Calculations on a neutral native O interstitial in V₂OF₄ [P1̄, triclinic] (calculated in a cell of 28 atoms) with PBEsol+U yield a theoretical widest gap near the Fermi level of 0.630 eV and a theoretical gap between filled and empty levels of 0.630 eV.